Calculations on the (001) surface of MnP-type NiSi in Pnma (5.5 Å film) with PBEsol yield a surface energy of 2.06 J/m^2.

Calculations on trigonal HfTi2CN2(10-10) surface in P-3m1 (5.3 Å thick) with LDA yield a surface energy of 3.58 J/m^2.

Calculations on the (100) surface of Ni2Ge in Pnma (10.3 Å film) with PBEsol (remark: doubtful: it includes the strain energy of another functional's geometry) yield a surface energy of 1.58 J/m^2.

With r2SCAN, we obtain for monoclinic Cd4BeSe2Te3(010) surface in Cm (8.7 Å thick) a surface energy of 0.28 J/m^2.

With r2SCAN+D3(BJ), we obtain for the (11-20) surface of B2AlP2As in P3m1 (7.0 Å film) (remark: doubtful: it includes the strain energy of another functional's geometry) a surface energy of 1.18 J/m^2.

Calculations on the (001) surface of GeSiO4 in P-421m (16.7 Å film) with PET-OMAD-S (machine-learned potential) yield a surface energy of 2.52 J/m^2.

With PBEsol, we obtain for orthorhombic W-Mo compound WMo(010) surface in Cmmm (6.7 Å thick) a surface energy of 3.41 J/m^2.

With PET-MAD-S 1.6 (machine-learned potential), we obtain for the (010) face of orthorhombic tungsten titanium oxide (WTiO4) in Cmmm (3.5 Å thick) a surface energy of 1.33 J/m^2.

Calculations on the (110) face of orthorhombic gold lead phosphide (Au2PbP2) in Cmcm (9.5 Å thick) with PET-OMat-S (machine-learned potential) yield a surface energy of 0.27 J/m^2.

Measurements on HfC (phase not stated) find a mean surface energy of 1.825 J/m² (1773 K, multiphase equilibrium). With r2SCAN, we obtain for rock-salt HfC(001) surface in Fm-3m (9.3 Å thick) (remark: doubtful: it includes the strain energy of another functional's geometry) a surface energy of 1.93 J/m^2.

With PBEsol, we obtain for rhombohedral InGaAsBi(11-20) surface in R3m (8.8 Å thick) a surface energy of 0.44 J/m^2.

Calculations on the (11-20) face of rhombohedral magnesium zinc oxide (MgZnO2) in R3m (8.0 Å thick) with AM05 (remark: doubtful: it includes the strain energy of another functional's geometry) yield a surface energy of 1.35 J/m^2.